Compound, Symmetry, System, Theory, Strain-induced change in total energy [meV atom⁻¹], Mean in-plane normal stress in the tension-positive convention [GPa]
BiC2O3, "C2/m, no. 12", "(100) in-plane biaxial strain of -2.4%, no out-of-plane cell relaxation", r²SCAN+D3(BJ), 9.781, -4.976